Simulation summary

Sc6Al2CO (space group Fm-3m), neutral Al interstitial, 30-atom cell | PBEsol | density of states N(E) averaged over approximately EF ± 0.4 eV: 0.524 states/eV per atom